r2SCAN gives cubic Pd<sub>2</sub>Zr<sub>3</sub>Hf [Fd-3m] a formation energy of -0.43 eV/atom. r2SCAN predicts that Nb4CoGa [P4/mcc] has a rigidity modulus of 97 GPa and a Young's modulus E of 249 GPa.